Computed values

- corundum-type Ga2O3, Pd dopant on a Ga site: r2SCAN meta-GGA Bader charge of the Pd atom in charge state +1 1.51 e, Bader charge of the Pd atom in charge state 0 1.28 e, Bader charge of the Pd atom in charge state -1 1.03 e
- silicon (001)-2x1 passivated with hydrogen except at the sites involved, reaction B(CH3)3(g) → B(CH3)2* + CH3* (dissociative adsorption) at the two atoms of one dimer (bare Si and bare Si), 2.36 nm² cell: r2SCAN+rVV10 saddle-point distance R(B···Si) of the bond formed in the reaction 2.21 angstrom, saddle-point distance R(C···Si) of the bond formed in the reaction 2.38 angstrom, saddle-point distance R(B···C) of the bond broken in the reaction 1.66 angstrom